| formula | space group | method | formation energy [eV/atom] | measured |
|---|---|---|---|---|
| LiAuF4 | Fddd | r2SCAN+U | -1.9 | - |
| SrPd5Ge3 | Cmcm, orthorhombic | DFT (r2SCAN) | -0.6 | - |
| ScNiAs | F-43m, cubic | DFT-PBE | -1.0 | - |
| Y2HgO2Cl4 | P21 | DFT (r2SCAN) | -2.5 | - |
| TlLaO2 | R-3m, rhombohedral | r2SCAN+rVV10 | -2.6 | - |
| BaMg2Pb2 | P4/nmm, tetragonal | DFT (r2SCAN) | -0.5 | - |
| LuAc3Te6 | R-3c, rhombohedral | r2SCAN+D4 | -1.8 | - |
| Sr2CrRuO6 | R-3, rhombohedral | DFT (r2SCAN) | -2.4 | - |
| Tl6GeI10 | P-31c, trigonal | r2SCAN+rVV10 | -0.6 | - |
| Yb2GeS4 | P21/m, monoclinic | DFT (r2SCAN) | -1.5 | - |
| ordered Hf0.5Zr0.5O2 | Pc, monoclinic | DFT (r2SCAN) | -3.8 | - |
| HgHfF6 | R-3, rhombohedral | DFT (r2SCAN) | -3.1 | - |
| RuTcCl6 | P-31m, trigonal | r2SCAN+rVV10 | -0.9 | - |
| BaNiSi2O6 | I4/mmm, tetragonal | r2SCAN+rVV10 | -2.8 | - |
| Ba4MnO5 | P-1, triclinic | r2SCAN+U | -2.6 | - |
| glaserite-type thallous molybdate | P-3m1, trigonal | DFT (r2SCAN) | -1.7 | - |
| ordered Cs1.5Rb0.5Te3 | Pm, monoclinic | DFT (r2SCAN) | -0.9 | - |
| Th5Sn3B | P63/mcm, hexagonal | DFT (r2SCAN) | -0.6 | - |
| Pt3Au | R-3m, rhombohedral | DFT (r2SCAN) | 0.0 | - |
| InTaS3I | Pmmn, orthorhombic | r2SCAN+rVV10 | -0.6 | - |
| HgGa2CrCl8 | P-4, tetragonal | r2SCAN+U | -1.2 | - |
| FeIr3 | P63/mmc | DFT (r2SCAN) | -0.1 | - |
| γ-pentaniobium trisilicide | - | DFT (r2SCAN) | -0.6 | Nb5Si3 (I4/mcm): formation enthalpy -452.2 kJ/mol |
| Cs2AuCrCl6 | I4/mmm, tetragonal | r2SCAN+U | -1.5 | - |